DFT results

Crystal, Symmetry, System, Theory, Remark, Isotropic hyperfine parameter a for ²⁷Al [MHz], ²⁷Al anisotropic hyperfine constant b (A∥ = a + 2b) [MHz]
wurtzite aluminum nitride, No. 186, "substitutional vanadium impurity at the Al site, charge -1, spin 3/2, about C1 symmetry, nucleus: Al with 4 N at 1.85 to 1.91 Å, 3.03 Å from the atom with the most spin, mean of 2 alike", DD-PBE0 on HSE06 geometries, the isotropic part lacks core polarization, 5.14, 0.65
sapphire (alumina), -, "(Ge_Al–Mg_Al) defect complex, charge +1, spin 1/2, about C1 symmetry, nucleus: Al with 6 O at 1.83 to 2.01 Å, 1.85 Å from the atom with the most spin", r2SCAN on HSE06 geometries, "HSE06, which gave the structure, may spread the hole too far; the isotropic part lacks core polarization", -18.9, 0.58